compound	case	functional	lowest harmonic wavenumber [cm-1]
gaseous Ga(acac)3	from the P21/c crystal, 4 f.u. per primitive cell, hypothetical, assumed isostructural with the Al analogue	rev-vdW-DF2	6
gaseous TaC13H31O5, the monomer of Ta2(OiPr)8(OMe)2	from the crystal with space group P-1, 1 formula unit per primitive cell	rev-vdW-DF2	8